Simulation summary

GeS4Sc5 (#87), (001)-oriented surface, t_film = 10.4 Å
functional: WC
electron work function: 3.2 eV